DFT results

[DFT-LDA] Mg₂ZnO₃ in P3̄m1, no. 164, neutral oxygen vacancy (next to 6 Mg), 24-site supercell: computed gap between filled and empty levels = 0.825 eV
[r2SCAN meta-GGA] ScBiO₂Se in Cmcm, no. 63: formation energy = -2.1 eV per atom
[RPBE] TiMoN₂ in P6̄m2, no. 187, (112̄0) slab, film 3.5 angstroms in thickness: surface energy = 1.3 J/m²
[PBE+D3(BJ)] ScSbSeTe₂ in R3m, no. 160, bismuth-on-tellurium substitution (next to 3 Sc), 1 out of 14: substitution energy = 1.8 eV
[DFT (PBE)] aurostibite (AuSb₂), copper-on-gold substitution, 1 out of 8: density of states within about 0.4 eV of the Fermi level = 0.423 states/eV per atom
[DFT-LDA] HfTiNbN₃ in Imm2, no. 44: density of states within about 0.4 eV of the Fermi level = 0.372 states/eV per atom
[DFT (PBEsol)] Sn₂GeSeTe₂ in P3m1, no. 156 (remark: doubtful: the gap is so narrow that the bands may be inverted): hole mass (harmonic mean over directions) = 0.255 m_e
[PBE0@PBE] perovskite KMgF₃ in Pm3̄m, no. 221: computed widest gap near the Fermi level = 10.39 eV, computed gap between filled and empty levels = 10.39 eV
[r2SCAN meta-GGA] MgLiBi in F4̄3m, no. 216, (110) slab, film 9.2 angstroms in thickness (remark: doubtful: the cells may differ in a second way, such as a distortion that only some of them made, so their differences needn't come from the stated change): electron affinity = 3.1 eV
[EAM (force field)] bcc Fe in Im3̄m, no. 229, (110) slab, film 16.0 angstroms in thickness: surface energy = 1.7 J/m²; vs lab value: Fe (α (bcc), Im-3m): mean surface energy 2.2 J/m²
[DFT (PBEsol)] Pt₁₀Tl₂AsP in Pmmm, no. 47, neutral phosphorus antisite on the platinum site (site 4 of 5), 28-atom supercell, elemental reference states: formation energy = 1.6 eV
[DFT (PBEsol)] ZrTi₂N₃ in P3̄m1, no. 164: formation energy = -1.9 eV per atom